DFT results

Within TASK, interstitial H near the interface of GeO2 on Ge(111) (2.9 Å into the Ge from interface 1, bonded to 1 Ge at charge +1, bonded to 1 Ge at charge -1) (remark: one site in one model; the same calculation in HSE06 missed its lab check) is found to have a transition level above valence band of Ge (0/-1) of 0.32 eV.